First-principles data

## aqueous species Sc(SO4)(H2O)5⁺, pentagonal bipyramidal, singlet, ligand bound by 2 sulfuryl O; ligand, in any protonation state: sulfate
B3LYP-D4/C-PCM with 12 explicit outer waters results
mean bond length from Sc to the ligand's sulfuryl O: 2.205 Å
mean scandium–oxygen distance for inner-sphere water ligands: 2.179 Å
number of solute–outer water hydrogen bonds with the solute as donor: 8
no. of H-bonds accepted from outer H₂O: 4